At the r2SCAN+rVV10 level, one Al adatom on pseudomorphic 2 ML Al/Ru(0001) (remark: this method missed its lab check on metal adatoms; probably depends on the cell's size; the added element's arrangement is assumed; one such structure, met by chance) shows an adsorption energy of the atom from vacuum, after it has incorporated into or reconstructed the surface of -4.733 eV.
At the r2SCAN+rVV10 level, a single Mo adatom on Cu(100) with Sb in a quarter of its top layer (remark: this method missed its lab check on metal adatoms; a lower site may have been missed; the added element's arrangement is assumed; one such structure, met by chance) shows an adsorption energy of the atom from vacuum, after it has incorporated into or reconstructed the surface of -4.394 eV.